DFT results

According to r2SCAN, a (311)-oriented surface of AuAgPd (Cmmm, no. 65) has an electron work function of 4.92 eV.
According to r2SCAN, a (10-10)-oriented surface of Al2Ga3ZnAs6 (P31m, no. 157) has an electron work function of 5.64 eV.
At the r2SCAN level, a (0001)-oriented surface of Cu2Ba (P6/mmm, no. 191) shows an electron work function of 1.98 eV.
According to PBEsol, a (111)-oriented surface of Ga2BeHf (P4/mmm, no. 123) has an electron work function of 4.51 eV.
According to r2SCAN+rVV10, a (102)-oriented surface of TcMo2 (I4/mmm, no. 139) has an electron work function of 4.31 eV.
According to PBEsol, a (011)-oriented surface of ReCa2C2 (Pnma, no. 62) has an electron work function of 1.82 eV.
According to r2SCAN, a (103)-oriented surface of Be2W (I4/mmm, no. 139) has an electron work function of 5.09 eV.
According to r2SCAN, a (110)-oriented surface of Re4W3Al4NaO27 (Pmc21, no. 26) has an electron work function of 5.18 eV.
According to r2SCAN+rVV10, the (11-2) surface of LaInSb2 (P21/m) has an electron work function of 3.92 eV.
According to PBEsol, the (30-32) surface of Co3Be3SiB2 (P-62m) (no spin) has an electron work function of 4.91 eV.
At the PBEsol level, the (001) surface of CaZr2NbIn2 (P4/mmm) shows an electron work function of 2.70 eV.
At the r2SCAN level, a (112)-oriented surface of GaCo4Mn2Sc (P4/mmm, no. 123) shows an electron work function of 4.13 eV.